compound & system & method & remark & areal number density of film Hf to electrode La contacts [per nm²] & smallest interatomic separation between film-side Hf and electrode-side La [Å] & mean interfacial bond length between film Hf and electrode La [Å] & areal number density of film Zr to electrode La contacts [per nm²] & smallest interatomic separation between film-side Zr and electrode-side La [Å] & mean interfacial bond length between film Zr and electrode La [Å] \\
\hline
ferroelectric orthorhombic (Pca2_1) Hf0.5Zr0.5O2 (001) film sandwiched between short-circuited LaO-terminated LaNiO3(001) electrodes & 8 cation planes thick, ordered alloy, cubic perovskite LaNiO3 strained to fit the film, abrupt single-domain model, polarization counted from cubic fluorite, at the interface that the polarization points away from & r²SCAN+rVV10 & not checked against measurements; the electrode is strained by up to 6.2%; an electrode reconstructed & 15.1 & 3.64 & 3.79 & 15.1 & 3.68 & 3.96 \\